HSE06 run on a-Ta28.57O71.43, Se_Ta center, mean over sites (remark: this method failed its lab check; a learned potential made the glass) finished: transition level above valence band (+1/0) = 2.84 eV, transition level below conduction band (+1/0) = 2.04 eV, transition level above valence band (0/-1) = 1.38 eV, transition level below conduction band (0/-1) = 3.51 eV, transition level above valence band (+1/-1) = 2.11 eV, transition level below conduction band (+1/-1) = 2.77 eV
r²SCAN run on amorphous TiO2, Mg on Ti's site, mean over sites (remark: the same calculation in HSE06 failed its lab check; a learned potential made the glass) finished: transition level above valence band (0/-1) = 1.39 eV, transition level above valence band (-1/-2) = 0.63 eV, transition level above valence band (0/-2) = 1.01 eV
HSE06 run on a-Si33.33O66.67, Mo_Si center, mean over sites (remark: this method failed its lab check; a learned potential made the glass; HSE06 spreads holes too much in silica) finished: transition level above valence band (+2/+1) = 1.39 eV, transition level below conduction band (+2/+1) = 6.10 eV, transition level above valence band (+1/0) = 3.32 eV, transition level below conduction band (+1/0) = 4.17 eV, transition level above valence band (0/-1) = 5.83 eV, transition level below conduction band (0/-1) = 1.67 eV
r²SCAN run on amorphous La2Si2O7, P on Si's site, mean over sites (remark: the same calculation in HSE06 failed its lab check; a learned potential made the glass) finished: transition level above valence band (+1/0) = 4.03 eV, transition level above valence band (0/-1) = 3.12 eV, transition level above valence band (+1/-1) = 3.58 eV
HSE06 run on amorphous HfSiO4, interstitial C, mean over sites (remark: this method failed its lab check; a learned potential made the glass) finished: transition level above valence band (+2/-1) = 3.48 eV, transition level below conduction band (+2/-1) = 2.46 eV, transition level above valence band (0/-3) = 4.28 eV, transition level below conduction band (0/-3) = 1.66 eV
HSE06 run on a-Si42.86N57.14, Zn_i center, mean over sites (remark: this method failed its lab check in oxides; a learned potential made the glass) finished: transition level above valence band (+2/+1) = 2.19 eV, transition level below conduction band (+2/+1) = 2.02 eV, transition level above valence band (+1/0) = 2.11 eV, transition level below conduction band (+1/0) = 2.10 eV, transition level above valence band (+2/0) = 2.15 eV, transition level below conduction band (+2/0) = 2.06 eV